copper (Fm3̄m, no. 225), decohesion at a (111) layer of silicon atoms substituting for copper, 1 Si per 4 primitive in-plane unit cells (planar density 4.52 × 10¹⁴ cm⁻²), electrically neutral cell, fracture plane between layers initially 2.06 Å apart by r2SCAN+rVV10 on r2SCAN geometries (remark: the same calculation in r2SCAN missed its lab check) → E_seg per Si atom (bulk → relaxed cleavage surface, negative values weaken cohesion) -0.49 eV, relative change in relaxed W_sep vs. the pure crystal -9.6 %
cobalt (P6₃/mmc, no. 194), decohesion at a (0001) layer of silicon atoms substituting for cobalt, 1 Si per 4 primitive in-plane unit cells (planar density 4.78 × 10¹⁴ cm⁻²), electrically neutral cell, fracture plane between layers initially 1.98 Å apart by RPBE on rescaled PBEsol geometries (remark: the same calculation in PBEsol missed its lab check) → E_seg per Si atom (bulk → relaxed cleavage surface, negative values weaken cohesion) -0.49 eV, relative change in relaxed W_sep vs. the pure crystal -9.5 %
ruthenium (P6₃/mmc, no. 194), decohesion at a (0001) layer of silicon atoms substituting for ruthenium, 1 Si per 4 primitive in-plane unit cells (planar density 3.95 × 10¹⁴ cm⁻²), electrically neutral cell, fracture plane between layers initially 2.13 Å apart by RPBE on rescaled r2SCAN geometries (remark: the same calculation in r2SCAN missed its lab check; may be of another magnetic state) → E_seg per Si atom (bulk → relaxed cleavage surface, negative values weaken cohesion) -0.91 eV, relative change in relaxed W_sep vs. the pure crystal -11.6 %
aluminum (Fm3̄m, no. 225), decohesion at a (111) layer of silicon atoms substituting for aluminum, 1 Si per 4 primitive in-plane unit cells (planar density 3.63 × 10¹⁴ cm⁻²), electrically neutral cell, fracture plane between layers initially 2.30 Å apart by RPBE on rescaled r2SCAN geometries (remark: the same calculation in r2SCAN missed its lab check) → E_seg per Si atom (bulk → relaxed cleavage surface, negative values weaken cohesion) -0.10 eV, relative change in relaxed W_sep vs. the pure crystal -3.9 %